Simulation summary

| Formula | Space group | System | Method | Remark | γ_surf [J/m²] |
|---|---|---|---|---|---|
| Ti3CrCo4Si4 | Pm, No. 6 | (11-2) slab | GGA-PBEsol | - | 2.6 |
| W3Al | Pm-3n, No. 223 | (110) slab | r²SCAN | - | 3.2 |
| NaLiRuNbO6 | Pc, No. 7 | (201) slab | r²SCAN | perhaps lowered by a distortion | 1.0 |
| Hf3PtC2 | Cmcm | (021) surface | r²SCAN | - | 2.1 |
| TaFe4P2 | P42/mnm, No. 136 | (110) slab | r²SCAN | - | 1.9 |
| Sc2Mn3Co | Cmcm | (110) surface | r²SCAN | - | 1.6 |
| Sc2Hf2Fe5Co3 | P-6m2, No. 187 | (11-22) slab | r²SCAN | - | 2.3 |
| LuMn4Si2 | P42/mnm | (211) surface | r²SCAN | - | 1.6 |
| NaLiGaGe | P-3m1, No. 164 | (0001) slab | r²SCAN | - | 0.1 |
| MnFe3PtB4 | P42mc, No. 105 | (113) slab | r²SCAN | - | 2.0 |
| Tl2Cd3Te4 | P-3m1, No. 164 | (0001) slab | r2SCAN+rVV10 | - | 0.3 |
| copper(II) thiocyanate | P-1, No. 2 | (10-1) slab | r2SCAN+rVV10 | - | 0.2 |